- PtCa$_3$P$_2$ (space group Pnma): r2SCAN+SOC spin-splitting energy ΔE (VB) 0.00 meV, valence-band spin-splitting strength α$_v$ 0.00 eV Å, spin splitting of the conduction band 0.00 meV, conduction band spin splitting parameter α$_c$ 0.00 eV Å
- WTaAgO$_6$ (space group R3): r²SCAN bulk elastic modulus 140 GPa
- Al$_5$PdCo$_2$Ti$_2$ (space group P4/mbm): r²SCAN width of the photon-energy range with hyperbolic dispersion 0.00 eV, absorptive part ε$_2$ of the interband dielectric function averaged from 800 to 2500 nm 42
- LaTa4Ge2 (space group Cmmm): r²SCAN density of states at the Fermi level 0.59 per eV per atom
- Sr3Cu2Al9 (space group Immm): r²SCAN (remark: metallic, and in good metals electrons carry most of the heat) K/G 1.37, longitudinal wave speed c$_L$ 5.68 km/s, shear wave velocity 3.46 km/s, average speed of sound 3.82 km/s, Debye temperature 414 K, minimum phonon thermal conductivity 0.93 W/(m·K)
- LaBr2F (space group R3m): r2SCAN+rVV10 shifted to the HSE06 gap n$_∞$ 1.87, optical permittivity ε$_{opt}$ 3.51, refractive index n (λ = 589 nm) 1.91, long-wavelength birefringence 0.005, birefringence (λ = 589 nm) 0.004, V$_d$ 32
- Pt$_2$RhRu (space group I$\bar{4}$m2): r²SCAN ε′(633 nm) -30, absorptive part ε$_2$ of the complex permittivity for 633 nm light 33
- SnMn$_2$Tl$_3$Cl$_9$ (space group P$\bar{3}$m1): r2SCAN+U+rVV10 E above hull 52 meV per atom, ρ$_{calc}$ 4.67 g/cc, ΔH$_f$ (incl. SOC) -1.282 eV per atom
- ZnMg$_2$SrGe (space group I4mm): r²SCAN density of states at the Fermi level 0.30 per eV per atom
- Bi$_3$Ba$_4$ (space group I$\bar{4}$3d): r2SCAN+rVV10 Drude plasma energy ħΩ_p 1.57 eV, √⟨v_F²⟩ 1.89 ×10⁵ m/s, ρ$_0$ × λ 43.8 ×10⁻¹⁶ Ω m²
- BaPdAuGe2 (space group P4/nmm, no. 129): r²SCAN bandgap calculated with spin–orbit coupling (SOC) 0.00 eV
- SrPt4Tl (space group F-43m): r²SCAN interband part of Im ε(ω) at a photon energy of 0.5 eV 44, interband part of Im ε(ω) at a photon energy of 0.75 eV 58, interband part of Im ε(ω) at a photon energy of 1 eV 25, interband part of Im ε(ω) at a photon energy of 1.25 eV 16, interband part of Im ε(ω) at a photon energy of 1.5 eV 21, interband part of Im ε(ω) at a photon energy of 2 eV 33
- Ru$_5$TaZr$_2$Si$_2$ (space group P4/mbm): r²SCAN minimum ruthenium–silicon bond distance d$_{min}$ 2.36 Å, minimum tantalum–ruthenium bond distance d$_{min}$ 2.69 Å, minimum zirconium–silicon bond distance d$_{min}$ 2.78 Å
- Pd$_5$Ti$_6$Sb (space group Cmmm): r²SCAN orbital-resolved DOS at E$_F$ for Ti 3d (eV⁻¹ per Ti atom) 1.04, orbital-resolved DOS at E$_F$ for Pd 4d (eV⁻¹ per Pd atom) 0.22, orbital-resolved DOS at E$_F$ for Sb 5s (eV⁻¹ per Sb atom) 0.022, orbital-resolved DOS at E$_F$ for Sb 5p (eV⁻¹ per Sb atom) 0.16
- Mn$_8$Si (space group Fmm2): r²SCAN single-crystal elastic constant C11 147 GPa, single-crystal elastic constant C12 46.2 GPa, single-crystal elastic constant C13 67.3 GPa, single-crystal elastic constant C22 126 GPa, single-crystal elastic constant C23 76.2 GPa, single-crystal elastic constant C33 106 GPa
- Pd$_{15}$HfMg$_4$ (space group P4/mmm): r²SCAN unscreened Drude plasma energy 4.46 eV, smallest principal Drude plasma energy ħω_p 3.99 eV, solar-weighted absorptance of an optically thick sample 37 %, daylight transmittance of a 10 nm film 21 %, width of the photon-energy range with hyperbolic dispersion 0.00 eV, absorptive part ε$_2$ of the interband dielectric function averaged from 800 to 2500 nm 35